Simulation summary

| Formula | Symmetry | Method | Incompressibility [GPa] |
|---|---|---|---|
| trigonal In₂TeO₆ | P321 | r²SCAN | 165 |
| Cd5OS4 | P-4m2 | r2SCAN+rVV10 | 71 |
| orthorhombic Zn₂MnO₃ | Pmc2₁ | r²SCAN | 138 |
| tetragonal Al₂WO₆ | P4₂/mnm | r²SCAN | 241 |